Simulation summary

* diamond cubic Si (Fd-3m, no. 227), nearest-neighbor Zn_Si–Ge_Si pair, q = -1, S = 1/2, approximate Cs symmetry: PBEsol on HSE06 geometries (remark: sensitive to the k-mesh) sum of Ge atomic spin populations 0.21 electrons, sum of Si atomic spin populations 0.70 electrons, sum of Zn atomic spin populations 0.09 electrons
* 5-layer stack of MoS2 in AbA CaC AbA BaB AbA stacking, stacking sequence read from the bottom up, capital letters denote anions: rev-vdW-DF2 (remark: not checked against measurements) cell parameter a (kept at the isolated-layer value) 3.163 Å, interlayer E_bind (per interface) 22.71 meV/Å², out-of-plane potential difference (top minus bottom, in vacuum) -0.1 mV, OOP 2D polarization (positive when pointing up) -0.001 pC/m
* MgF2(110) surface, ligand transfer F* + SiCl2(CH3)2 → Cl* + SiFCl(CH3)2, which hands Cl to a top Mg atom (originally bonded to 5 F), 1.58 nm^2 surface supercell: transition-state theory on RPBE//r2SCAN+rVV10 (remark: r2SCAN+rVV10 missed its lab check on barriers) log10 r (r in s⁻¹ per free site) from the gas phase at 1 Torr, 150 °C -11.3, log10 r (r in s⁻¹ per free site) from the gas phase at 1 Torr, 250 °C -9.1, log10 r (r in s⁻¹ per free site) from the gas phase at 1 Torr, 350 °C -7.6
* C54 TiSi2(001) with 3.8 O atoms per nm², deposited at random and annealed, mean of 2 samples, 157 Å² surface cell, with a the shortest axis and c the longest: PBEsol + Boltzmann transport (remark: the same calculation in r2SCAN missed its lab check on pure metals; the bare face reconstructs in this cell) diffuse scattering fraction 1 - p (0 for specular scattering) 0.747, surface-scattering contribution to the resistivity–thickness product per surface, thick-film limit, averaged over current directions 12.32 μΩ cm nm, Δρ·d per surface, thick-film limit, I ∥ [100] 13.40 μΩ cm nm, Δρ·d per surface, thick-film limit, I ∥ [010] 11.23 μΩ cm nm
* zinc-blende InP, point defect V_In, charge -2, spin 1/2, about C3v symmetry, nucleus: P with 4 In at 2.56 to 2.58 Å, 4.08 Å from the atom with the most spin, mean of 3 alike: HSE06 N↑ − N↓ in the atom's Voronoi cell 0.039 electrons, s-orbital spin population in the atom's PAW sphere 0.002 electrons, PAW-sphere p spin population of the atom 0.022 electrons
* Si2N2O (Cmc2_1, no. 36), nearest-neighbor H_i–B_Si pair, charge -1, spin 1/2, about C1 symmetry, nucleus: N with 3 Si at 1.71 to 1.74 Å, 2.59 Å from the atom with the most spin: r2SCAN on HSE06 geometries (remark: this charge is never the stable one; in a test radical the isotropic part was over 25% off the all-electron value) isotropic part of the nitrogen-14 hyperfine tensor 6.12 MHz, ¹⁴N anisotropic hyperfine constant b (A∥ = a + 2b) 1.97 MHz
* gaseous ScI, name: scandium monoiodide: B2GP-PLYP-D3(BJ)//ωB97X-D3(BJ) (remark: not checked against measurements; a ground state's spin is unsure; probably a little low, as the bonds to iodine come out too short) vertical electron affinity (VEA) 1.17 eV
* gaseous CFBr, name: bromofluoromethylene: ωB97X-D3(BJ) zero-point vibrational energy 0.140 eV
* CH3NC(CH3)NC* dissociation to CH2NC(CH3)NC* + H* at the (111) surface of rhodium: harmonic transition-state theory on rev-vdW-DF2 (remark: this method missed its lab check on barriers) log₁₀ of the forward rate constant kf (s⁻¹) at 200 °C 8.1, log₁₀ of the forward rate constant kf (s⁻¹) at 300 °C 8.8, log₁₀ of the forward rate constant kf (s⁻¹) at 400 °C 9.3, log10(k_rev/s⁻¹) at 300 °C, per site at unit coverages 6.6
* bare W(110) slab, Hf(NO3)4 adsorbed on a full inhibitor layer of butanethiol (bound by BuSH → C4H9* + S* + ½ H2; 2.7 per nm²), simulation cell cross-section 1.48 nm²: transition-state theory on rev-vdW-DF2//r2SCAN+rVV10 (remark: not checked against measurements; its electronic state is in doubt; the adsorbed precursor is ionized, so this holds only at about one per cell; with estimated vibrations) activation energy of non-dissociative desorption at 250 °C (Arrhenius) 0.78 eV, log10 of the rate coefficient for molecular desorption in s⁻¹ at 150 °C 8.3, log10 of the rate coefficient for molecular desorption in s⁻¹ at 250 °C 10.1, log10 of the rate coefficient for molecular desorption in s⁻¹ at 350 °C 11.3
* monoclinic HfO2 (P21/c), N on O's site, charge 0, spin 1/2, on the O site with 3 Hf at a mean 2.08 Å, about C1 symmetry, nucleus: O with 3 Hf at 2.05 to 2.13 Å, 2.79 Å from the atom with the most spin: HSE06 (remark: this charge is never the stable one) PAW-sphere p spin population of the atom 0.021 electrons
* reaction ZrI3(g) + e⁻ → ZrI2⁺(g) + I⁻(g) + e⁻: ωB97M-V//ωB97X-D3(BJ) (remark: not checked against measurements) thermochemical threshold at 0 K 7.74 eV
* NbP (I4_1md, no. 109), freestanding 0.78-nm-diameter nanowire oriented along the [100] direction, 10 atoms/cell, cell formula Nb5P5, 300 K, I ∥ wire axis: PBEsol on rescaled r2SCAN geometries (remark: not checked against measurements) Sharvin conductance at a Fermi-level offset of -0.2 eV 4.46 G₀, Sharvin conductance at a Fermi-level offset of -0.1 eV 2.72 G₀, Sharvin conductance at a Fermi-level offset of +0.1 eV 3.98 G₀, Sharvin conductance at a Fermi-level offset of +0.2 eV 3.99 G₀
* the reaction CH2CC* → CHCC* + H* on Sc/Si-terminated ScSi(010) (axes c < a < b): harmonic transition-state theory on rev-vdW-DF2 (remark: this method missed its lab check on barriers) log₁₀ of the forward rate constant kf (s⁻¹) at 200 °C 1.9, log₁₀ of the forward rate constant kf (s⁻¹) at 300 °C 4.0, log₁₀ of the forward rate constant kf (s⁻¹) at 400 °C 5.4
* bare TiN(100) slab, reaction [C4H7O]* + MoO2Cl2 → Cl* + [C4H7O]MoO2Cl* at a full inhibitor layer of butanal (bound by butanal → C4H7O* + ½ H2; 5.6 per nm²), 10 Pa gas pressure, 1.78 nm² cell: transition-state theory on r2SCAN+rVV10 (remark: not checked against measurements; from a constrained structure, not a true saddle; the top may be a constrained point on the way into the layer; with estimated vibrations) Arrhenius activation energy of the reaction from the adsorbed state at 400 °C 1.06 eV, log10 of the prefactor of the reaction from the adsorbed state in s⁻¹ at 400 °C 12.0, log10 of the surface reaction rate constant relative to the adsorbed state, k in s⁻¹, T = 400 °C 4.0, log10 of the reverse rate constant in s⁻¹ at 400 °C -2.1, log10(r_fwd / s⁻¹) per site at 400 °C, reverse reaction neglected -4.9
* InGaZnO4 (amorphous, quench rate = 270 K/ps), Ga atom (bonded to 4 O; 3.96 Å from the defect) at interstitial H (charge -1; as a hydroxyl; nearest metals Zn at 2.5 Å, Ga at 2.8 Å, In at 2.9 Å, Zn at 3.0 Å and Ga at 3.1 Å): LAK on r2SCAN geometries (remark: such values missed their lab check; a learned potential made the glass; metals trap two of the electrons, and in HSE06 such forms are almost never as stable as charge +1; includes a lasting rearrangement of the glass) ⁷¹Ga quadrupolar coupling constant C_Q -21.8 MHz
* MoOS2⁻(g) → MoOS⁻(g) + S(g): ωB97M-V//ωB97X-D3(BJ) (remark: not checked against measurements; unsure, as CCSD(T) disagrees) dissociation energy at 0 K 5.20 eV
* amorphous SiO2 with 4.1 OH per nm², band of the scissor of SiH2 bonded to two O (one mode per cell) at the reacting site after the step O-H* + O-SiH3* → (O)2SiH2* + H2 (earlier: SiH3(NiPr2) binds at O-H and loses NiPr2 as HNiPr2), 1.5 nm² cell: rev-vdW-DF2 (remark: such values missed their lab check in r2SCAN+rVV10; one small patch, and a learned potential made the glass; the product may have lower forms) harmonic frequency 960 cm-1
* gaseous B(O)Me, name: methyloxoboron: ωB97M-V//ωB97X-D3(BJ) cation energy change on optimisation from the neutral molecule's geometry -0.40 eV
* MIM structure with a monoclinic HfO2(010) dielectric, TiN(001) electrodes and 3.7 × 10¹⁴ cm⁻² of excess O, Hf atom (bonded to 6 O at 1.98 to 2.29 Å; bonded to the added O; 3.0 Å into the monoclinic HfO2(010) from the electrode's outer plane) at interstitial O (2.0 Å into the monoclinic HfO2(010) from the electrode's outer plane) in a stack: PBEsol ΔSCF on r2SCAN geometries (remark: atoms' shifts narrowly missed their lab check; one small model of the interface; includes a wider rearrangement of the stack; the oxide's binding energies are probably too high) offset of the solid's Fermi-referenced Hf 4f binding energy from the vacuum-referenced Hf 4f ionization energy of gaseous HfF4 -8.74 eV
* perovskite phase of CaTiO3, (001) film clamped to the lattice of SrRuO3, space group Pmn21: PBEsol (remark: not checked against measurements) lowest optical phonon frequency ω(Γ) for the 20-atom cell with no LO-TO correction 117 cm-1, highest optic-mode wavenumber at the Brillouin-zone centre (cell of 20 atoms, LO–TO splitting omitted) 788 cm-1
* Mo impurity at the Ru(0001)/Ti(0001) CSL interface, one impurity atom per 1.01 nm², near-coincidence match of 16:13 surface cells, in-plane rotation 13.9°, misfit accommodated by straining the titanium 2.2% and 2.2%: r2SCAN (remark: not checked against measurements; an idealized interface, with no sites tried inside the Ti; the conductor would break within itself first) solute free-surface segregation energy, Ru fracture surface vs bulk Ru substitutional site (negative if favourable) -0.44 eV
* bare Ru(0001) slab, reaction Ru(tmm)(CO)3 → C7H5O3Ru* + H* (by C-H scission; Ru(tmm)(CO)3 = tricarbonyl(trimethylenemethane)ruthenium) at a full inhibitor layer of isopropanol (bound by iPrOH → C3H7O* + ½ H2; 3.8 per nm²), 10 Pa gas pressure, 1.57 nm² cell: transition-state theory on rev-vdW-DF2//r2SCAN+rVV10 (remark: not checked against measurements; with estimated vibrations) Arrhenius activation energy of the reaction from the adsorbed state at 250 °C 0.94 eV, log10 of the surface reaction rate constant relative to the adsorbed state, k in s⁻¹, T = 250 °C 3.4, log10 of the reverse rate constant in s⁻¹ at 250 °C 5.7, log10 of the reactive sticking coefficient at 250 °C -11.7
* 4H-SiC(0001) with 1 ML of H (one atop each surface Si), reaction Si-H* + HfCl4 → Si-Cl* + HfHCl3, 10 Pa gas pressure, 0.98 nm² cell: transition-state theory on r2SCAN+rVV10 (remark: this method missed its lab check on sticking probabilities; on the hexagonally stacked one of this polytype's two terraces) Arrhenius activation energy of the reaction from the adsorbed state at 250 °C 1.58 eV, log10 of the prefactor of the reaction from the adsorbed state in s⁻¹ at 250 °C 11.8, log10 of the surface reaction rate constant relative to the adsorbed state, k in s⁻¹, T = 250 °C -3.4, log10 of the reactive sticking coefficient at 250 °C -17.5
* the gas-phase reaction RuCp2 + Si(NH2)4 → Ru(NH2)Cp + Si(NH2)3(cyclo[CHCHCHCHCH]), second reactant: a molecular model of an amino group; surface modeled: silicon nitride: ωB97X-D3(BJ) (remark: another of the model's groups binds in the highest saddle, which may lie too low) molar entropy of the transition structure for elementary step 1 of 2 on the singlet PES relative to the separated reactants (298 K, 1 bar) -175.2 J/(mol K), ZPE correction to the TS enthalpy relative to the isolated reactants (singlet surface, step 1 of 2) 5.5 kJ mol⁻¹
* HfCp2Cl2 adsorbed on Si0.5Ge0.5(100)-(2×1), with one H on each dimer atom, non-dissociative adsorption, θ = 0.82 nm⁻²: r2SCAN+rVV10 (remark: one random arrangement of the alloy) q_ads (Bader, net) -0.02 e, change in vacuum level on adsorption -0.32 eV
* gaseous Mo(C4H6)(CO), name: (butadiene)(carbonyl)molybdenum: r2SCAN-D4//ωB97X-D3(BJ) (remark: not checked against measurements) VIE 6.82 eV, vertical electron affinity (VEA) 0.82 eV
* dissociation of adsorbed AlH(Me-amd) into adsorbed AlH and adsorbed Me-amd on Al/Sc-terminated Al3Sc(111), Me-amd: N,N'-dimethylacetamidinate: optB88-vdW//rev-vdW-DF2 (remark: the same calculation in rev-vdW-DF2 missed its lab check; DFT didn't follow the whole path) activation energy (Ea) relative to the adsorbed reactant state 0.57 eV
* wurtzite-type ZnO with magnesium on 25% of the cation sites, filling adjoining basal planes sequentially, unstrained Zn36Mg12O48 supercell: r2SCAN+rVV10 (remark: this method missed its lab check) ε∞,⊥ 3.88, out-of-plane optical dielectric constant (parallel to c) 3.83
* gaseous Se(SH)⁺, triplet, cation of: (sulfanyl)selenium: ωB97X-D3(BJ) (remark: a ground state's spin is unsure) Hirshfeld charge on Se 0.57 e, q_Hirshfeld(SH) 0.43 e, Hirshfeld atomic spin population of selenium 1.50, Hirshfeld spin population on the sulfanyl ligand 0.51
* bare, unpassivated NiSi(010) (space group No. 62, Pnma setting, b shortest), F atom (bonded to Si of the surface) of reacted BF3 (split into BF2 (on Si) and F (on Si)), areal coverage of 0.89 per square nanometer: RPBE ΔSCF on r2SCAN+rVV10 geometries (remark: its lab check passed, but had no case like this; the thin slab distorts; the surface is metastable, as it has a lower form; other products may be lower) BE(F 1s) relative to the Fermi edge with single-line experimental calibration 684.98 eV
* initially bare a-Al2O3 after replacement of 5.4 O/nm² with Cl (2 Cl per O replaced), 1.11 nm^2 surface supercell: r2SCAN+rVV10 (remark: a rebuilt layer, which a real surface needn't reach; from a provisional projection; one patch of a glass that a learned potential made) average Al-O back-bond ICOHP before surface modification (bonds that stay intact, surface Al that receives 1 added Cl) -5.73 eV, mean ICOHP of remaining aluminum–oxygen back bonds after the modification at surface Al attached to 1 added Cl -5.59 eV